V7Ru (100) surface (space group I4/mmm), 8.4 Å thick layer by vdW-DF2 => computed energy band gap 0.00 eV
LiTi3Co8Si4 (space group Pm-3m) by PET-OMat-S (machine-learned potential) => shear modulus (VRH average) 101.2 GPa, Hill-averaged Young's modulus 257.7 GPa, max. Γ phonon freq. (computed cell) 465.5 cm^-1, ΔE_mix vs. Fm-3m TiCo2Si and Fm-3m LiCo2Si -17.77 meV per atom, ν_H 0.274, longitudinal wave velocity of the polycrystalline aggregate 6.997 km/s